Calculated properties

r2SCAN run on NaPaF6 [P42/m] finished: density = 3.85 g/cm³, energy above competing phases = 26 meV/atom, cohesive energy = 5.37 eV/atom
r2SCAN run on orthorhombic TlGdMg2O5 [Cmcm, No. 63] finished: density = 7.56 g/cm³, energy above competing phases = 88 meV/atom, cohesive energy = 5.12 eV/atom